DFT results

[DFT-r2SCAN] Al₃In₄N₇ in I4̄m2, tetragonal, Pb replacing In (site 1 of 2), 25% Pb substitution (remark: doubtful): net magnetic moment of the simulation cell (spin only) = 0.359 μB, largest on-site spin moment = 0.136 μB
[r2SCAN+rVV10] SiC2N4 in Pn-3m, Ga substituting for C, 1 in 16: net magnetic moment of the simulation cell (spin only) = 1 μB, largest on-site spin moment = 0.289 μB
[optPBE-vdW] PbFCl-type CaHCl, Se replacing Cl, site fraction 1/16: net magnetic moment of the simulation cell (spin only) = 0.999 μB, largest on-site spin moment = 0.405 μB
[DFT-r2SCAN] GaAgO₂ in Pna2₁, orthorhombic, Cd replacing Ga, site fraction 1/8 (remark: doubtful): net magnetic moment of the simulation cell (spin only) = 1 μB
[r2SCAN+rVV10] fergusonite TaYO₄ in C2/c, monoclinic, Cu replacing Ta, 25% Cu substitution: net magnetic moment of the simulation cell (spin only) = 2 μB, largest on-site spin moment = 0.707 μB
[TPSSh] Cu₃PSe₄ in Pmn2₁, orthorhombic, Mn replacing Cu (site 2 of 2), site fraction 1/12: net magnetic moment of the simulation cell (spin only) = 4 μB, largest on-site spin moment = 4.203 μB
[AM05] β-BeO, As replacing O, site fraction 1/16: net magnetic moment of the simulation cell (spin only) = 0.999 μB, largest on-site spin moment = 0.361 μB
[DFT-r2SCAN] YSiO in R3̄m, rhombohedral, neutral Si vacancy defect, supercell of 24 atoms (remark: doubtful): net magnetic moment of the simulation cell (spin only) = 0.222 μB, largest on-site spin moment = 0.015 μB
[DFT (LDA)] post-titanite CaGe₂O₅, In replacing Ge (6-fold site), site fraction 1/8: net magnetic moment of the simulation cell (spin only) = 1 μB, largest on-site spin moment = 0.169 μB
[HSEsol] HfSHBr, In replacing Hf in a sheet, site fraction 1/9 (remark: doubtful): net magnetic moment of the simulation cell (spin only) = 1 μB
[MS0] BaSiF₆ in Fm3̄m, cubic, neutral Ba vacancy defect, supercell of 32 atoms: net magnetic moment of the simulation cell (spin only) = 2 μB, largest on-site spin moment = 0.191 μB
[DFT (LDA)] PdRb₂F₂Cl₂ in Pmm2, orthorhombic, neutral F vacancy defect, supercell of 28 atoms: net magnetic moment of the simulation cell (spin only) = 1 μB, largest on-site spin moment = 0.624 μB
[BLYP+D3] SrBa₂Cl₆ in P6̄2m, hexagonal, S replacing Cl (12-fold site), 8.33% S substitution: net magnetic moment of the simulation cell (spin only) = 1 μB, largest on-site spin moment = 0.748 μB
[TASK] D022 Pd₃V in I4/mmm, tetragonal, Fe replacing vanadium, site fraction 1/8 (remark: doubtful): net magnetic moment of the simulation cell (spin only) = 17.27 μB
[DFT-r2SCAN] ordered In₀.₂Ga₀.₈N in Imm2, orthorhombic, neutral Ga vacancy defect (site 2 of 2), supercell of 30 atoms: net magnetic moment of the simulation cell (spin only) = 3 μB, largest on-site spin moment = 0.665 μB
[AM05] Fe₂ScLaO₆ in R3, rhombohedral, neutral La vacancy defect, supercell of 40 atoms (remark: doubtful: the moment doesn't fit the electron count, so bands are partly filled on this k-mesh): net magnetic moment of the simulation cell (spin only) = 31.43 μB, largest on-site spin moment = 3.649 μB
[DD-r2SCANH] SrInP in P3m1, neutral Sr vacancy, 27-atom cell (remark: doubtful): net magnetic moment of the simulation cell (spin only) = 2 μB
[DFT-r2SCAN] VCu₃S₂Te₂ in Cmm2, orthorhombic, neutral Cu antisite on the S site, supercell of 32 atoms: net magnetic moment of the simulation cell (spin only) = 1 μB, largest on-site spin moment = 0.890 μB
[DFT-PBEsol] ZnCd₂MgO₄ in P3m1, trigonal, neutral Cd vacancy defect (site 2 of 4), supercell of 48 atoms (remark: doubtful: the moment doesn't fit the electron count, so bands are partly filled on this k-mesh): net magnetic moment of the simulation cell (spin only) = 1.296 μB, largest on-site spin moment = 0.289 μB
[mBEEF] triclinic MoMgSr₂O₆, Cl replacing O (site 1 of 3), site fraction 1/24 (remark: doubtful): net magnetic moment of the simulation cell (spin only) = 0.105 μB, largest on-site spin moment = 0.330 μB
[mBJ] InCd₂LiTe₄ in I4̄2m, tetragonal, Si replacing In, site fraction 1/4 (remark: doubtful): net magnetic moment of the simulation cell (spin only) = 0.498 μB, largest on-site spin moment = 0.077 μB
[HSEsol] UPS in P4/nmm, tetragonal, Sb replacing S, 12.5% Sb substitution: net magnetic moment of the simulation cell (spin only) = 16.6 μB, largest on-site spin moment = 1.900 μB
[DFT-r2SCAN] Al₂CaO₄ in P2₁/m, monoclinic, Zr replacing Al (site 2 of 2), site fraction 1/8: net magnetic moment of the simulation cell (spin only) = 1 μB
[HLE17] MgHOF in Pnma, orthorhombic, P replacing O, site fraction 1/8: net magnetic moment of the simulation cell (spin only) = 1 μB, largest on-site spin moment = 0.446 μB